[optB88-vdW//rev-vdW-DF2] an adlayer of atomic Ta on Al-terminated Al3Ta(110), 1.4 nm² cell (remark: not checked against measurements; the surface itself rearranges): adlayer formation energy per adsorbate at 17.9/nm², with bulk Ta as the reference state = 0.64 eV
[r2SCAN+rVV10//rev-vdW-DF2] an adlayer of atomic F on Mo/Si-terminated tetragonal MoSi2(110), 1.25 nm² cell (remark: not checked against measurements; the surface itself rearranges; at best metastable in rev-vdW-DF2): adlayer formation energy per adsorbate at 11.2/nm², with gas-phase F₂ as the reference state = -3.65 eV, adlayer formation energy per adsorbate at 13.6/nm², with gas-phase F₂ as the reference state = -3.58 eV
[rev-vdW-DF2] H-adsorbed RhSi(011) (MnP-type, Si-terminated, axes b < a < c), 1.58 nm² cell (remark: not checked against measurements): adlayer formation energy per adsorbate at 24.0/nm², with gas-phase H₂ as the reference state = 0.06 eV
[r2SCAN+rVV10//rev-vdW-DF2] NH₂ adsorbed on Ni/Si-terminated NiSi(111), 1.16 nm² cell (remark: not checked against measurements; the surface itself rearranges; at best metastable in rev-vdW-DF2): mean reaction energy per adsorbate for forming the adlayer from NH₃(g) and H₂(g), at 13.8 nm⁻² = -0.38 eV
[r2SCAN+rVV10//rev-vdW-DF2] an adlayer of EtCp on Co/Si-terminated CoSi(100), 1.56 nm² cell (remark: not checked against measurements; the slab's lower magnetic state isn't used): mean reaction energy per adsorbate for forming the adlayer from CH₄(g) and H₂(g), at 0.6 nm⁻² = 6.36 eV, mean reaction energy per adsorbate for forming the adlayer from CH₄(g) and H₂(g), at 1.3 nm⁻² = 6.35 eV, mean reaction energy per adsorbate for forming the adlayer from CH₄(g) and H₂(g), at 1.9 nm⁻² = 6.44 eV, mean reaction energy per adsorbate for forming the adlayer from CH₄(g) and H₂(g), at 2.6 nm⁻² = 6.55 eV, mean reaction energy per adsorbate for forming the adlayer from CH₄(g) and H₂(g), at 3.8 nm⁻² = 7.20 eV
[optB88-vdW//rev-vdW-DF2] CsCl-type RuSi(110) slab with Ru/Si termination and a NH adsorbate layer, 0.97 nm² cell (remark: not checked against measurements): mean reaction energy per adsorbate for forming the adlayer from NH₃(g) and H₂(g), at 1.0 nm⁻² = -0.13 eV, mean reaction energy per adsorbate for forming the adlayer from NH₃(g) and H₂(g), at 4.1 nm⁻² = -0.20 eV
[rev-vdW-DF2] an adlayer of EtCp on Mo(110), 1.75 nm² cell (remark: not checked against measurements): mean reaction energy per adsorbate for forming the adlayer from CH₄(g) and H₂(g), at 4.0 nm⁻² = 5.54 eV
[optB88-vdW//rev-vdW-DF2] Al-terminated NiAl(100) with an adlayer of NH, 1.0 nm² cell (remark: not checked against measurements): mean reaction energy per adsorbate for forming the adlayer from NH₃(g) and H₂(g), at 1.0 nm⁻² = -1.09 eV